{"compound": "polar o-HfO2 co-doped on the cation sublattice with Ca (6.25%) and Nb (12.5%)", "system": "stress-free cell, one SQS of composition Hf26Nb4Ca2O64, uniform +P to -P reversal, polar ↔ spacer layers", "method": "r2SCAN", "remark": "the same calculation in r2SCAN+rVV10 missed its lab check; another path to the same state is lower; real films switch at far lower fields", "intrinsic Ec from the steepest slope of the path (forward) [MV/cm]": 10.0, "intrinsic coercive field for backward switching, from the steepest slope of the energy path [MV/cm]": 14.0}
{"compound": "polar orthorhombic (Pca21) HfO2 with Ho on 6.25% of the cation sites and compensating vacancies on 1.56% of the O sites", "system": "zero stress, single Hf30Ho2O63 SQS, homogeneous polarization switching via Pbcm, O ions crossing the cation planes", "method": "LDA", "remark": "the same calculation in r2SCAN+rVV10 missed its lab check; real films switch at far lower fields", "intrinsic Ec from the steepest slope of the path (forward) [MV/cm]": 19.6, "intrinsic coercive field for backward switching, from the steepest slope of the energy path [MV/cm]": 18.7}